## Nd$_{3}$NbO$_{7}$ (Cmc2$_{1}$, orthorhombic), temperature: 300
Boltzmann equation in r²SCAN results
directionally averaged lattice contribution to the thermal conductivity at 300 K (DFT, r2SCAN): 2.32 W/m-K
worst-direction phonon thermal conductivity k$_{ph}$ at 300 K (Boltzmann transport, r2SCAN): 1.95 W/m-K
highest-to-lowest directional ratio of lattice thermal conductivity κ$_{l}$ at 300 K obtained by solving the BTE with r2SCAN force constants: 1.54
mean fractional phonon linewidth ⟨Γ/ω⟩ at T = 300 K from r²SCAN: 3.9 %
wave-like tunneling fraction of the lattice thermal conductivity at 300 K from the Boltzmann transport equation with r2SCAN: 25 %